Simulation summary

## CrPO<sub>4</sub> (Pnma, no. 62)
r²SCAN results
D<sub>calc</sub>: 3.87 g/cm³
energy above the convex hull of competing phases: 14 meV atom⁻¹
atomization energy per atom: 5.45 eV atom⁻¹

## CdIn<sub>35</sub>Bi<sub>35</sub>O (cadmium indium bismuth oxide) (Pm, no. 6)
r2SCAN+rVV10 results
D<sub>calc</sub>: 8.72 g/cm³
energy above the convex hull of competing phases: 39 meV atom⁻¹
atomization energy per atom: 2.63 eV atom⁻¹
DOS at the Fermi level: 0.23 per eV per atom

## Pa<sub>3</sub>Si (protactinium silicide) (I4/mmm, no. 139)
r²SCAN results
D<sub>calc</sub>: 13.79 g/cm³
atomization energy per atom: 6.25 eV atom⁻¹
DOS at the Fermi level: 1.60 per eV per atom

## Co<sub>2</sub>TeO<sub>6</sub> (P321, no. 150)
r2SCAN+U results
D<sub>calc</sub>: 6.02 g/cm³

## ScAl intermetallic (P4mm, no. 99)
r²SCAN results
D<sub>calc</sub>: 3.09 g/cm³
energy above the convex hull of competing phases: 55 meV atom⁻¹
atomization energy per atom: 4.23 eV atom⁻¹
DOS at the Fermi level: 0.52 per eV per atom

## Sc<sub>4</sub>O<sub>3</sub>N<sub>2</sub> (Cmcm, no. 63)
r²SCAN results
D<sub>calc</sub>: 4.19 g/cm³
energy above the convex hull of competing phases: 97 meV atom⁻¹
atomization energy per atom: 6.82 eV atom⁻¹

## Si<sub>16</sub>C<sub>15</sub>N (Cm, no. 8)
HSEsol results
D<sub>calc</sub>: 3.28 g/cm³
energy above the convex hull of competing phases: 63 meV atom⁻¹

## Y6Pt7Ag (R-3)
MS2 results
D<sub>calc</sub>: 11.72 g/cm³
DOS at the Fermi level: 0.56 per eV per atom

## Ti<sub>2</sub>AuC (titanium gold carbide) (P6<sub>3</sub>/mmc, no. 194)
r²SCAN results
D<sub>calc</sub>: 9.14 g/cm³
energy above the convex hull of competing phases: 34 meV atom⁻¹
atomization energy per atom: 5.83 eV atom⁻¹
DOS at the Fermi level: 0.83 per eV per atom

## LiTa4Os5 (C2/m)
r²SCAN results
D<sub>calc</sub>: 18.23 g/cm³
energy above the convex hull of competing phases: 17 meV atom⁻¹
atomization energy per atom: 7.78 eV atom⁻¹
DOS at the Fermi level: 0.16 per eV per atom

## HfTa<sub>3</sub>SiB<sub>3</sub>O<sub>16</sub> (P-4m2, no. 115)
r²SCAN results
D<sub>calc</sub>: 7.71 g/cm³
energy above the convex hull of competing phases: 68 meV atom⁻¹
atomization energy per atom: 7.11 eV atom⁻¹

## ordered In<sub>0.5</sub>GaAl<sub>0.5</sub>O<sub>3</sub> (C2/m, no. 12)
r²SCAN results
D<sub>calc</sub>: 5.62 g/cm³
energy above the convex hull of competing phases: 34 meV atom⁻¹
atomization energy per atom: 5.17 eV atom⁻¹

## BeGa2O4 (Pnma)
r²SCAN results
D<sub>calc</sub>: 5.59 g/cm³
energy above the convex hull of competing phases: 7 meV atom⁻¹
atomization energy per atom: 5.31 eV atom⁻¹

## CsHfAsSe (P21/m)
r²SCAN results
D<sub>calc</sub>: 6.69 g/cm³
energy above the convex hull of competing phases: 86 meV atom⁻¹
atomization energy per atom: 4.35 eV atom⁻¹

## Sc<sub>3</sub>Zr<sub>3</sub>Ni<sub>2</sub> intermetallic (Pmc2<sub>1</sub>, no. 26)
r²SCAN results
D<sub>calc</sub>: 5.34 g/cm³
energy above the convex hull of competing phases: 61 meV atom⁻¹
atomization energy per atom: 5.02 eV atom⁻¹
DOS at the Fermi level: 1.09 per eV per atom

## Ti25Mo5N29 (P4/m)
r²SCAN results
D<sub>calc</sub>: 6.06 g/cm³
energy above the convex hull of competing phases: 29 meV atom⁻¹
atomization energy per atom: 6.51 eV atom⁻¹
DOS at the Fermi level: 0.39 per eV per atom

## Na<sub>2</sub>Ti<sub>2</sub>SbO<sub>3</sub>(PO<sub>4</sub>)<sub>3</sub> (P-1, no. 2)
r²SCAN results
D<sub>calc</sub>: 3.68 g/cm³
energy above the convex hull of competing phases: 31 meV atom⁻¹
atomization energy per atom: 5.44 eV atom⁻¹

## LiRh<sub>3</sub>O<sub>6</sub> (lithium rhodium oxide) (Cm, no. 8)
r²SCAN results
D<sub>calc</sub>: 6.69 g/cm³
energy above the convex hull of competing phases: 7 meV atom⁻¹
atomization energy per atom: 4.64 eV atom⁻¹
DOS at the Fermi level: 0.19 per eV per atom

## Rb<sub>2</sub>ZnSiO<sub>4</sub> (I-4, no. 82)
r2SCAN+rVV10 results
D<sub>calc</sub>: 4.45 g/cm³
energy above the convex hull of competing phases: -33 meV atom⁻¹
atomization energy per atom: 4.78 eV atom⁻¹

## LiNi8Ga3O16 (C2)
r²SCAN results
D<sub>calc</sub>: 5.74 g/cm³
energy above the convex hull of competing phases: 33 meV atom⁻¹
atomization energy per atom: 4.74 eV atom⁻¹
DOS at the Fermi level: 0.17 per eV per atom

## BaPb3-type YAl<sub>3</sub>
r²SCAN results
D<sub>calc</sub>: 3.63 g/cm³
energy above the convex hull of competing phases: 8 meV atom⁻¹
DOS at the Fermi level: 0.31 per eV per atom
lab value: YAl3 (hexagonal, high-temperature): density 3.6 g/cm³

## RbAlW<sub>2</sub>O<sub>8</sub> (rubidium aluminum tungsten oxide) (P-3m1, no. 164)
r²SCAN results
D<sub>calc</sub>: 5.01 g/cm³
energy above the convex hull of competing phases: 14 meV atom⁻¹

## Th<sub>3</sub>Ni<sub>4</sub>Sb<sub>4</sub> (thorium nickel antimonide) (I-42m, no. 121)
r²SCAN results
D<sub>calc</sub>: 8.75 g/cm³
atomization energy per atom: 4.89 eV atom⁻¹

## In<sub>5</sub>Se (indium selenide) (C2/m, no. 12)
r2SCAN+rVV10 results
D<sub>calc</sub>: 6.73 g/cm³
atomization energy per atom: 2.82 eV atom⁻¹
DOS at the Fermi level: 0.37 per eV per atom